Calculated properties

crystal, case, functional, remark, result
gamma2-Mn5Al8, "Mg_Mn defect (next to 6 Al and 6 Mn), on 1 of 10 sublattice sites", PBEsol, doubtful, ΔE_sub 1.7 eV
W2MoS4Te2, "Mo_Te^0 defect (next to 1 Mo and 2 W) in a sheet, 27-atom simulation cell, with respect to the elemental phases", LDA, doubtful: it includes the strain energy of another functional's geometry, formation enthalpy 4.7 eV